Simulation summary

In experiments on Cu2O (Pn-3m), a = 4.27 Å (cuprite). LDA predicts that cuprite (Cu2O) has an a of 4.181 Å. PBEsol gives CdMgSc6C2 [Fm-3m, No. 225] a density ρ of 3.806 g/cm³, a ⟨dNN⟩ of 2.461 Å, an a of 9.091 Å, a mean interatomic distance between cadmium and its 12 nearest neighbouring atoms of 3.214 Å and a mean interatomic distance between magnesium and its 12 nearest neighbouring atoms of 3.214 Å. In the lab, GeTe (R3m) shows an electron affinity of 4.2 eV (2e+20 carriers per cm³, from Al-Al2O3-GeTe junction, tunnelling). SCAN predicts that α-GeTe(11-20) surface [R3m, No. 160] (4.2 Å thick film) has an electron affinity (EA) of 4.12 eV. PBE gives GaInAs2(11-20) surface [P3m1, No. 156] (8.4 Å thick film) a ⟨dNN⟩ of 2.519 Å, a height difference between the highest and lowest nuclei in the film of 7.060 Å and a minimum interatomic distance of 2.447 Å. MS2 predicts that alpha-SnS(110) surface [Pnma, No. 62] (3.8 Å thick film) has a specific surface energy of 0.29 J/m2. B3LYP predicts that Zn6S2Se3Te [P3m1, No. 156] has a computed widest band gap in the vicinity of the Fermi level of 1.638 eV and a computed ε(lowest unoccupied) − ε(highest occupied) of 1.638 eV. PBE predicts that GaInS3(010) surface [Cm, No. 8] (5.8 Å thick film) has an IP of 6.23 eV. LDA predicts that a neutral Si monovacancy (VSi) (site 1 of 4) in SnSi4Ge5 [R3m, No. 160] (30-atom cell, μi = μi(pure element)) has a formation enthalpy of 2.70 eV.